DFT results

When the indium vanadium nickel selenide In3V2NiSe6 in P-62m, hexagonal is calculated with SOGGA (remark: doubtful: the cell and its end members may not have kept one structure), the energy of mixing from InVSe2 and InNiSe2 in the P-6m2 structure is 71.31 meV/atom.
When the indium vanadium nickel selenide In3VNi2Se6 in P-62m, hexagonal is calculated with MACE-MPA-0 (machine-learned potential) (remark: doubtful: the cell and its end members may not have kept one structure), the energy of mixing from InVSe2 and InNiSe2 in the P-6m2 structure is 0.805 meV/atom.